r²SCAN run on BaPd2Cu3 in P6/mmm finished: a-axis length = 5.424 Å, lattice parameter c = 4.163 Å
r²SCAN run on La₂AgZn₄Ge₃ in C222, Al replacing Ge (4-fold site), 1 in every 9 substituted finished: a-axis length = 6.089 Å, b-axis lattice constant = 6.097 Å, lattice parameter c = 10.65 Å, avg. dopant–NN distance (4 neighbors) = 2.573 Å, atomic volume change ΔΩ/Ω0 = 0.081 %
r²SCAN run on Zr₂Pd₉Zn in P4/mmm, Sc replacing Zr, 1 in every 4 substituted finished: a-axis length = 3.980 Å, lattice parameter c = 11.73 Å, avg. dopant–NN distance (12 neighbors) = 2.812 Å, atomic volume change ΔΩ/Ω0 = -0.383 %
r²SCAN run on NbRh in Pmma, Fe replacing Rh (site 1 of 2), 1 in every 12 substituted finished: a-axis length = 13.62 Å, b-axis lattice constant = 2.844 Å, lattice parameter c = 4.811 Å, avg. dopant–NN distance (12 neighbors) = 2.778 Å, atomic volume change ΔΩ/Ω0 = -0.737 %
r²SCAN run on Si3C4 in Imm2, B substituting for C (site 6 of 8), 12.5% B finished: a-axis length = 2.926 Å, b-axis lattice constant = 3.056 Å, lattice parameter c = 31.59 Å, avg. dopant–NN distance (4 neighbors) = 1.940 Å, atomic volume change ΔΩ/Ω0 = 2.894 %
r²SCAN run on MgZn₅Te₆ in P3m1, As replacing Te (site 5 of 6), 1 in every 18 substituted finished: a-axis length = 4.321 Å, lattice parameter c = 21.50 Å, avg. dopant–NN distance (4 neighbors) = 2.422 Å, atomic volume change ΔΩ/Ω0 = -1.490 %
GGA-PBEsol run on NbCo₂ in Fd-3m, Au replacing Nb, 1 in every 8 substituted finished: a-axis length = 6.644 Å, avg. dopant–NN distance (16 neighbors) = 2.790 Å, atomic volume change ΔΩ/Ω0 = -0.067 %
r²SCAN run on In₄Al₂N₃P₃ in Cm, Se replacing P (next to 2 Al and 2 In), 1 in every 9 substituted finished: a-axis length = 6.449 Å, b-axis lattice constant = 11.16 Å, lattice parameter c = 6.187 Å, avg. dopant–NN distance (4 neighbors) = 2.525 Å, atomic volume change ΔΩ/Ω0 = 1.167 %
GGA-PBEsol run on ordered Mg₀.₅Zn₀.₅Pd in Immm finished: a-axis length = 4.106 Å, b-axis lattice constant = 4.125 Å, lattice parameter c = 6.837 Å, crystallographic density Dx = 8.677 g/cm^3, average nearest-neighbor distance = 2.670 Å, mean Pd–neighbor distance (12 nearest neighbors) = 2.753 Å
r²SCAN run on HfPtGa6 in R-3m finished: a-axis length = 8.661 Å, lattice parameter c = 6.762 Å
r²SCAN run on Hf₄RhPd in Cmmm finished: a-axis length = 4.629 Å, b-axis lattice constant = 10.60 Å, lattice parameter c = 4.625 Å, crystallographic density Dx = 13.51 g/cm^3, average nearest-neighbor distance = 2.844 Å, min. internuclear distance = 2.841 Å
r²SCAN run on Ca₂Cu₃Zn in Fmmm finished: a-axis length = 7.835 Å, b-axis lattice constant = 8.409 Å, lattice parameter c = 14.55 Å